Calculated properties

r²SCAN with semicore states predicts that an In atom (bonded to 6 O at 2.06 to 2.49 Å) in low-density amorphous structure of InGaZnO4 at 5.24 grams per cubic centimetre (defect-free, quenched sample 4) (remark: such values missed their lab check, which had only other elements; a learned potential made the glass) has a QCC C_Q for In-115 of 229 MHz.